O on S's site in free-standing monolayer GaS
functional: HSE06
remark: such values missed their lab check
trap level Et − Ev (0/-1): 3.43 eV
trap depth Ec − Et (0/-1): -0.19 eV
defect level ε(0/-1) with respect to the vacuum level: -3.35 eV

H-containing amorphous SiBCN (8 at.% H, simulated as Si₂₈B₂₄N₅₄C₈H₁₀), reaction B-C + NH3 → B-NH2 + H-C of one molecule with one B-C bond, 3-bond average, typical sites
functional: r²SCAN+rVV10
remark: this method missed its lab check on reaction energies; the glass is a bond-switching model; this glass's gap and easiest reactions may be those of defects
net reaction energy E_rxn (reference: molecule in vacuum and empty glass matrix, negative values favorable): -0.18 eV

decomposition of adsorbed SiCl₂OH to adsorbed SiClOH and adsorbed Cl on the silicon-terminated (10-11) face of hexagonal MoSi₂
functional: harmonic transition-state theory on r²SCAN+rVV10//rev-vdW-DF2
remark: the same calculation in rev-vdW-DF2 missed its lab check on barriers
log10 kf(200 °C) in s⁻¹: 7.8
log10 kf(300 °C) in s⁻¹: 8.7
log10 kf(400 °C) in s⁻¹: 9.4
log10 of the reverse rate constant in s⁻¹ at 300 °C, per site at unit coverages: 5.1

a 3-atom Al cluster on bare TiN(111), ending in Ti, lowest form found, unreacted with the surface
functional: r²SCAN+rVV10
remark: this method missed its lab check; the slab's magnetism may be an artefact
island binding energy per atom with respect to well-separated adatoms (> 0 if bound): 0.42 eV
energy to remove one atom from the cluster as an isolated adatom: 0.92 eV
formation energy per atom relative to the bulk metal: -0.50 eV
Eb/n relative to isolated gas-phase atoms (positive = bound): 4.24 eV

amorphous phase of Si₂N₂O, reaction Si-N + NH3 → Si-NH2 + H-N of one molecule with one Si-N bond, for one 1.79 Å Si–N bond chosen for its low-energy transition state, attacked Si coordinated by 4 N, leaving N by 3 Si, Si–N–Si angles 93° and 156° to that bond
functional: PBE0-D3(BJ) on r²SCAN+rVV10 geometries
remark: a learned potential made the glass
computed zone-centre energy gap of the cell prior to the molecule's arrival: 5.38 eV
computed Γ-point electronic gap of the cell in the initial state (molecule in place, not yet reacted): 5.46 eV
computed Eg (Γ point, TS): 5.47 eV
computed Eg(Γ) of the product cell: 5.48 eV

an isolated pair of neutral Cl and Ar atoms, lowest electronic state found, positive if the Ar end is positive
functional: scalar-relativistic r²SCAN
dipole moment with the atoms 0.15 Å apart: -0.20 D
dipole moment with the atoms 0.2 Å apart: 0.14 D
dipole moment with the atoms 0.25 Å apart: 2.51 D
dipole moment with the atoms 0.3 Å apart: 0.48 D
dipole moment with the atoms 0.35 Å apart: -1.25 D
dipole moment with the atoms 0.4 Å apart: -1.33 D

amorphous InGaZnO_x (In/Ga/Zn molar ratio 1/2/1), O atom (bonded to 1 In, 1 Ga and 2 Zn; 3.47 Å from the defect) at interstitial H (charge -1; as a hydroxyl; nearest metals Ga at 2.5 Å, Ga at 2.6 Å, Zn at 2.6 Å, In at 2.8 Å and Ga at 2.8 Å)
functional: LAK on r²SCAN geometries
remark: such values missed their lab check; a learned potential made the glass; it may ionize in a larger cell; metals trap two of the electrons, and in HSE06 such forms are almost never as stable as charge +1
¹⁷O C_Q: 2.01 MHz

reaction CoCp(CO)2* + H* → Co(CO)2* + CpH* on Co/Si-terminated CoSi2(110)
functional: harmonic transition-state theory on r²SCAN+rVV10//rev-vdW-DF2
remark: the same calculation in rev-vdW-DF2 missed its lab check on barriers; the saddle is only one stage's, and another may be higher; DFT didn't follow the whole path
log10 of the site-normalized forward rate constant in s⁻¹ at unit coverages, 200 °C: 4.1
log10 of the site-normalized forward rate constant in s⁻¹ at unit coverages, 300 °C: 5.8
log10 of the site-normalized forward rate constant in s⁻¹ at unit coverages, 400 °C: 7.0
log10 of the reverse rate constant in s⁻¹ at 300 °C, per site at unit coverages: -0.5

Sc-doped, O-deficient tetragonal Hf₀.₅Zr₀.₅O₂ (P42/nmc) with Sc on 6.25% of cation sites and compensating vacancies on 1.56% of O sites, in-plane cell vectors of the polar phase's (111) plane scaled by -2% biaxial strain, own orientation of lowest energy, one special quasi-random Hf₁₅Zr₁₅Sc₂O₆₃ cell
functional: LDA
remark: the same calculation in r2SCAN+rVV10 missed its lab check
⟨ε^S⟩, static relative permittivity: 45.8
static κ normal to the film at fixed strain, fourfold axis about 55° off the film normal: 65.8
lowest principal static κ at fixed strain: 20.4
intermediate principal component of the static permittivity tensor (clamped): 35.3
largest principal static relative permittivity ε^S: 81.7

intralayer Se interstitial in free-standing monolayer 1T-PtSe₂
functional: rev-vdW-DF2
remark: depends on the cell's size; the same atoms are lower as another defect; not checked against measurements
binding energy of the free neutral atom to the sheet (positive if bound): 0.42 eV

one Al atom on free-standing pristine monolayer 1T-PtSe2
functional: rev-vdW-DF2 on r²SCAN+rVV10 geometries
remark: not checked against measurements; may not be converged; a trap on the path costs more to leave
through-sheet diffusion barrier from where the atom lands: 0.21 eV

RuAl (space group Pm-3m), Ag migration by the vacancy mechanism, on Al's site, paired with a vacancy of Al, rich limits set by the pure elements or spontaneous vacancies, ignoring other compounds
functional: r²SCAN
remark: this method missed its lab check; a structure wasn't relaxed in its final electronic state; a lower, disordered structure isn't counted; an upper bound; the vacancy wasn't relaxed in its final electronic state; diffusion in real samples may be far faster
diffusion activation energy at the equilibrium vacancy concentration under Ru-rich conditions: 5.30 eV
diffusion activation energy at the equilibrium vacancy concentration under Al-rich conditions: 6.73 eV

loss of OH from PdO(OH) to give PdO in the gas phase
functional: ωB97M-V//ωB97X-D3(BJ)
remark: not checked against measurements
energy required to break the bond at T = 0 K: 2.53 eV

non-crystalline InGaZnO₄ formed by cooling at 3 kelvin per picosecond, O atom (bonded to 3 In; 3.25 Å from the defect) at interstitial H (charge +1; as a hydroxyl; nearest metals Zn at 2.4 Å, Zn at 2.4 Å, In at 2.6 Å, Zn at 2.7 Å and In at 2.9 Å)
functional: HSE06 on r²SCAN geometries
remark: such values missed their lab check; a learned potential made the glass
¹⁷O C_Q: 4.93 MHz

amorphous InGaZnO_x (In/Ga/Zn molar ratio 2/1/2), In atom (neighbours O at 2.08, 2.08, 2.10 and 2.11 Å; nearest metal Zn at 3.23 Å; 4.71 Å from the defect) at an O vacancy (charge +1; the missing O was bonded to 1 In, 1 Ga and 1 Zn; nearest metals Ga at 1.7 Å, Zn at 1.9 Å, In at 2.1 Å, Zn at 3.3 Å and In at 3.4 Å)
functional: LAK on r²SCAN geometries
remark: not checked against measurements; a learned potential made the glass; the isotropic part lacks core polarization; this form is never the stable one in HSE06
isotropic ¹¹⁵In HFCC: 105 MHz
A_min(¹¹⁵In) (hyperfine principal value of smallest magnitude): 102 MHz
¹¹⁵In hyperfine coupling tensor principal component (intermediate in magnitude): 102 MHz
principal value of A(¹¹⁵In) with the largest magnitude: 112 MHz

trigonal YOF, Na atom occupying an Y lattice site (NaY)
functional: HSE06
remark: this charge state isn't settled
nearest-neighbour Na–F distance, charge state +2: 2.14 Å
off-center distance of the Na dopant, charge state +2: 0.59 Å
nearest-neighbour Na–F distance, charge state +1: 2.18 Å
off-center distance of the Na dopant, charge state +1: 0.51 Å
nearest-neighbour Na–O distance, charge state 0: 2.13 Å
off-center distance of the Na dopant, charge state 0: 0.47 Å

one aluminum atom on a suspended hexagonal BN single layer with one boron monovacancy
functional: r²SCAN+rVV10
remark: this method missed its lab check
maximum binding energy over all sites, relative to the free atom (positive = bound): 11.13 eV
ΔETS for atom permeation, referenced to the gas-phase atom: -10.79 eV
most favourable site energy per Al atom relative to bulk Al: -7.39 eV
saddle-point energy for Al permeation through the sheet, relative to bulk Al: -7.06 eV
energy at the global minimum site vs. adatom on the pristine sheet: -10.83 eV
transition-state energy for passing through the sheet, relative to an adatom on the pristine sheet: -10.49 eV

gas-phase dissociative attachment (e + Ir(C₂H₄)(CO) → C₂H₄ + Ir(CO)⁻)
functional: r²SCAN-D4//ωB97X-D3(BJ)
remark: not checked against measurements; includes a large, rough spin-orbit shift
minimum energy thermochemically required for the reaction at 0 K: 0.51 eV

Hf₀.₅Zr₀.₅O₂, antipolar o-phase (Pbca), Ge on 6.25% of cation sites, 3.12% of O sites vacant and uncompensated, fully relaxed, single Hf₁₅Zr₁₅Ge₂O₆₂ SQS
functional: r²SCAN+rVV10
effective coordination number of Ge: 3.2
mean Ge bond length: 2.005 Å
effective coordination number of Hf: 6.7
mean Hf bond length: 2.125 Å
effective coordination number of Zr: 6.7
mean Zr bond length: 2.145 Å

reaction Ir(MeCp)(cod)* → Ir(cod)* + (MeCp)* on Ir(111), cod: 1,5-cyclooctadiene
functional: r²SCAN+rVV10//rev-vdW-DF2
remark: this method puts whole depositions too far uphill
reaction energy with each species adsorbed separately: -3.14 eV

Mg on In's site with added H near the interface of amorphous HfO2 on amorphous In2O3, 3.0 Å into the amorphous In2O3 from interface 1
functional: r²SCAN
remark: one site in one model; includes a wider rearrangement of the stack; its depth differs with its charge; not checked against measurements
H dissociation energy to interstitial H 4.9 Å into a-In₂O₃, EF at the VBM of a-In₂O₃: 0.04 eV

(100) 180° domain wall in orthorhombic Pca21 Hf₀.₅Zr₀.₅O₂, with the tetragonal pattern kept and the polar layers shifted by half a cell, cations ordered in planes that alternate along c
functional: GGA-PBEsol
remark: not checked against measurements; the cell's two walls differ
domain wall energy per unit area: 406.4 mJ/m²

a-InZnO (In:Zn = 1:3), O atom (bonded to 1 In and 3 Zn; 2.63 Å from the defect) at an O vacancy (charge +2; the missing O was bonded to 3 In and 1 Zn; nearest metals In at 2.0 Å, In at 2.2 Å, In at 2.6 Å, Zn at 2.8 Å and Zn at 2.9 Å)
functional: r²SCAN
remark: such values missed their lab check; a learned potential made the glass; includes a lasting rearrangement of the glass
¹⁷O C_Q: 2.58 MHz
asymmetry parameter of the nuclear quadrupole interaction: 0.13

amorphous indium gallium oxide (In:Ga = 1:2 in atomic ratio) with interstitial oxygen, Fermi energy at the conduction band edge, ½O₂ reference, site relaxing to an O–O peroxide dimer in the 0 charge state, with Ga at 1.83 Å and In at 2.26 Å on one end, two In at 2.14 and 2.45 Å on the other
functional: HISS
remark: a learned potential made the glass; not checked against measurements, and a related check on crystals missed; a single hole may be bound too weakly; one site in one model; includes a lasting rearrangement of the glass
formation energy at charge -1: -0.24 eV

AlNi (space group Pm-3m), under [110] uniaxial tensile stress
functional: GGA-PBEsol
remark: past the first instability in r2SCAN
true stress in tension at 10% strain: 18.6 GPa
true stress in tension at 12.5% strain: 21.6 GPa
true stress in tension at 15% strain: 23.8 GPa
true stress in tension at 17.5% strain: 25.4 GPa
true stress in tension at 20% strain: 26.0 GPa
true stress in tension at 22.5% strain: 26.0 GPa

monoclinic (P21/c) HfO2 with Si on 6.25% of the cation sites, with the dopants filling adjacent cation planes in turn, normal to the polar phase's b axis, stress-free, Hf30Si2O64 cell
functional: HSE06
⟨ε^S⟩, static relative permittivity: 16.7
lowest principal static κ at fixed strain: 14.2
intermediate principal component of the static permittivity tensor (clamped): 17.0
largest principal static relative permittivity ε^S: 19.0

AlN(0001), with NH2 on three in four of the top Al atoms and NH3 on the rest, reaction N-H* + HfCp2Cl2 → N-Hf(C5H5)Cl2* + CpH (with that N pulled off the surface, so that the unit has no bond to the surface; HfCp2Cl2 = dichlorobis(cyclopentadienyl)hafnium), 1.00 nm² cell
functional: r²SCAN+rVV10
remark: not checked against measurements; a product has no bond to the surface, and might desorb; the polar slab has an unscreened field
ΔE, separated reactants → adsorbed products: 1.52 eV
ΔE, separated reactants → separated products: 1.94 eV
byproduct desorption energy, E_des: 0.42 eV

gas-phase reaction Hf(NMe2)(OiPr)3 → Hf(NMe2)(OiPr)2 + OiPr
functional: ωB97M-V//PBE0-D3(BJ)
remark: not checked against measurements
BDE_298: 499.3 kJ/mol
G(products) − G(reactants) at 298 K and 1 bar: 443 kJ/mol
G(products) − G(reactants) at 500 K and 1 bar: 402 kJ/mol
G(products) − G(reactants) at 700 K and 1 bar: 361 kJ/mol

CH₃N(CH)CH₃* → CH₃N(C)CH₃* + H* on Al/Co-terminated CoAl(110)
functional: r²SCAN+rVV10//rev-vdW-DF2
remark: the same calculation in rev-vdW-DF2 missed its lab check; the saddle is mainly another motion than the bond's breaking; the slab's lower magnetic state isn't used
transition-state energy relative to the adsorbed reactant: 0.06 eV

tetragonal (P42/nmc) ZrO2 with Ti on 6.25% of the cation sites, stress-free, one quasi-random Zr30Ti2O64 cell
functional: r²SCAN+rVV10
remark: the cell is held, and may deform if free
average transverse effective charge Z*T of Ti: 5.11 e
average transverse effective charge Z*T of Zr: 5.46 e
average transverse effective charge Z*T of O: -2.72 e

gas-phase reaction ZnCl2(SMe2) → ZnCl2 + Me2S
functional: PBE0-D3(BJ)
d_reactant(Zn-S), leaving ligand: 2.427 Å
total Mayer-Wiberg bond order to the leaving ligand: 0.22
relaxed stretching force constant of the bond being broken: 60 N/m
Bader charge of the leaving ligand in the reactant: 0.17 e
non-ZPE-corrected dissociation energy to fragments in their unrelaxed geometries: 113 kJ/mol

gaseous Ru(allyl)2(cod)⁺, doublet, cation of: bis(allyl)(1,5-cyclooctadiene)ruthenium
functional: ωB97X-D3(BJ)
energy of zero-point vibrations: 9.015 eV